Computed values

Mg5S3SeTe (R3m) was studied in PET-OMat-S (machine-learned potential), where its lowest optical phonon at the zone centre (negative if imaginary) equals 34.40 cm⁻¹.

Within r2SCAN+rVV10, In4Se3S (P3m1) is found to have a lowest optical phonon at the zone centre (negative if imaginary) of 18.23 cm⁻¹.

Within Stillinger-Weber (force field), sphalerite (ZnS) (under biaxial strain of +2% in the (111) plane) is found to have a lowest optical phonon at the zone centre (negative if imaginary) of 460.7 cm⁻¹.

Within PBEsol, normal spinel Mg₂SnO₄ (at a pressure of 5 GPa) is found to have a lowest optical phonon at the zone centre (negative if imaginary) of 150.4 cm⁻¹, a mean electronic relative permittivity of 3.808, a long-wavelength refractive index (mean over directions) of 1.951 and a birefringence (extraordinary less ordinary index) of 0.000.

the magnesium sulfide MgS (P6₃mc) was studied in PBEsol, where its lowest optical phonon at the zone centre (negative if imaginary) equals 33.20 cm⁻¹, its mean electronic relative permittivity equals 4.118, its long-wavelength refractive index (mean over directions) equals 2.029 and its birefringence (extraordinary less ordinary index) equals 0.007. Experiment gives MgS (Fm-3m) a refractive index of 2.268 (at 589 nm, 298 K). Experiment gives MgS (rock salt, Fm-3m) an electronic permittivity of 5.1.

GaB₂Al₃Sb₆ (P31m) was studied in PET-OMat-S (machine-learned potential), where its lowest optical phonon at the zone centre (negative if imaginary) equals 51.58 cm⁻¹.

Within GFN1-xTB (tight binding), the tin lead silicide Sn₂PbSi₅ (Pm) is found to have a lowest optical phonon at the zone centre (negative if imaginary) of 26.48 cm⁻¹.

Within EAM (force field), TiTaWCo9 (P3m1) is found to have a lowest optical phonon at the zone centre (negative if imaginary) of 61.91 cm⁻¹.

Within r²SCAN, SbSe3 (P4/mmm) (+1.8% shear strain between [001] and [100]) is found to have a lowest optical phonon at the zone centre (negative if imaginary) of 42.78 cm⁻¹.

the strontium silver silicide SrAg₂Si₂ (I4/mmm) was studied in PET-OMAD-S (machine-learned potential), where its lowest optical phonon at the zone centre (negative if imaginary) equals 87.58 cm⁻¹.

Within r²SCAN, CsO (Immm) is found to have a lowest optical phonon at the zone centre (negative if imaginary) of 69.71 cm⁻¹.

Within PET-MAD-S 1.6+D3(BJ) (machine-learned potential), the hafnium tin sulfide HfSnS₄ (P2/m) is found to have a lowest optical phonon at the zone centre (negative if imaginary) of 60.93 cm⁻¹.

Within PET-OMat-S (machine-learned potential), SnGeSi₄ (Imm2) is found to have a lowest optical phonon at the zone centre (negative if imaginary) of 76.94 cm⁻¹.

Within PBEsol, a sheet of TaS2 (+3% biaxial strain in its plane) is found to have a lowest optical phonon at the zone centre (negative if imaginary) of 205.2 cm⁻¹.

Sn2GeSi5 (Cm) was studied in MACE-MPA-0 (machine-learned potential), where its lowest optical phonon at the zone centre (negative if imaginary) equals 70.63 cm⁻¹.

Within PBE, TiSnS (P3m1) is found to have a lowest optical phonon at the zone centre (negative if imaginary) of 71.66 cm⁻¹.

Within r2SCAN+D3(BJ), a 2D slab of BP is found to have a lowest optical phonon at the zone centre (negative if imaginary) of 310.1 cm⁻¹.

Within MACE-MPA-0 (machine-learned potential), ZnHg4S5 (I-4m2) is found to have a lowest optical phonon at the zone centre (negative if imaginary) of 18.83 cm⁻¹.

Within SevenNet-0 (machine-learned potential), the strontium zirconium titanium oxide Sr₂ZrTiO₆ (Fm-3m) is found to have a lowest optical phonon at the zone centre (negative if imaginary) of -142.2 cm⁻¹.

In₇AlN₆Sb₂ (Pm) was studied in PET-OMat-S (machine-learned potential), where its lowest optical phonon at the zone centre (negative if imaginary) equals 34.02 cm⁻¹.

SnGeC₁₄ (P-42m) was studied in GFN1-xTB (tight binding), where its lowest optical phonon at the zone centre (negative if imaginary) equals 183.4 cm⁻¹.

Within PET-OMAD-S (machine-learned potential), Zn2MgBr6 (P-3m1) is found to have a lowest optical phonon at the zone centre (negative if imaginary) of -124.7 cm⁻¹.

the tin silicide Sn₅Si₃ (P-43m) was studied in PET-OMat-S (machine-learned potential), where its lowest optical phonon at the zone centre (negative if imaginary) equals 53.57 cm⁻¹.

Within SevenNet-l3i5 (machine-learned potential), SbRuO₃ (R3c) is found to have a lowest optical phonon at the zone centre (negative if imaginary) of 100.9 cm⁻¹.